Simulation summary

Crystal, Space group, Method, Distance from Ge to its farthest first-shell neighbor [Å]
orthorhombic IrNiGeSi, "Pmc2_1, No. 26", DFT-PBEsol, 2.763